DFT results

When a sheet of Bi2S3 (space group R-3m) (1 layer) is calculated with PBE+D3(BJ), the cleavage energy is 0.35 J/m2.
We ran DFT-LDA on Na2Li4CdCl8 (space group I4/mmm) (remark: doubtful: it includes the strain energy of another functional's geometry) and found that its energy of mixing from Na6CdCl8 and Li6CdCl8 in the Fm-3m structure is 24.82 meV/atom.
When a 2D slab of Hf₃S₅Se (space group #146) (2 ML) is calculated with r2SCAN+D3(BJ), the electron effective mass is 0.45 m_e.
We ran r2SCAN+rVV10 on MoW₂O₉ (space group #65) and found that its hole mass (harmonic mean over directions) is 1.863 m_e, its shear modulus (Hill average) is 119.2 GPa, its Young's modulus (Hill average) is 295.5 GPa, its highest zone-centre vibration of the computed cell is 985.7 cm⁻¹, its Poisson's ratio (Hill average) is 0.240 and its longitudinal speed of sound in a polycrystal is 7.842 km/s.
We ran GGA-PBEsol on a (010)-oriented surface of MgLa₂TiO₆ (space group #14) (8.4 Å thin film) and found that its electron affinity is 2.85 eV.
When a neutral Pb vacancy (next to 4 Ge) in GePb2 (space group I-4m2) (30-atom cell, Pb-rich) is calculated with r²SCAN, the formation energy is 1.61 eV.
We ran r²SCAN on a (001)-oriented surface of Mo₂CoS₄ (space group #12) (16.1 Å thin film) and found that its work function is 5.11 eV.
We ran GGA-PBEsol on TiCoGe (space group #189) and found that its lattice constant a is 6.093 Å, its lattice constant c is 3.726 Å, its density is 7.464 g/cm³, its mean distance to the nearest neighbour is 2.440 Å and its mean distance from Ge to its 9 nearest neighbours is 2.498 Å. Measurements on TiCoGe (P-62m) find a = 6.222, c = 3.727 Å (Fe2P type, hexagonal, X-ray diffraction).